Computed values

| Crystal | Symmetry | System | Theory | Remark | Result |
|---|---|---|---|---|---|
| cubic Sr₆SnO₈ | Fm3̄m | - | HSE | - | computed band gap 3.98 eV |
| monoclinic Zn₂MnTa₂O₈ | C2/c | - | r2SCAN+U | - | total magnetic moment per atom 0.00 μ_B/atom |
| WC-type RuB | - | single vanadium impurity atom | r²SCAN | - | heat of solution of vanadium on the ruthenium sublattice 0.29 eV; Ru-site substitutional solution enthalpy of V at solute saturation 1.76 eV; ΔV per V-for-Ru substitution 0.7 Å^3 |
| Fe5Co4 | I4/mmm | (110) surface | r²SCAN | - | E_surf 2.60 J/m^2 |
| tetragonal FeAlSn | I4mm | - | r²SCAN | - | mean formation energy of a set of vacancies 0.35 eV |
| tetragonal CaBeO₂ | I4̄2d | - | HSE | - | volume 10.1 Å³ per atom |
| tetragonal Cu₂MgGeTe₄ | I4̄2m | (110) surface | r²SCAN | may be polar | E_surf 0.43 J/m^2 |
| cubic Sr₂₄MnHf₃O₃₂ | Pm3̄m | - | r²SCAN | - | density 5.17 g cm⁻³; decomposition energy (negative if stable) 43 meV atom⁻¹; cohesive energy per atom 5.68 eV atom⁻¹ |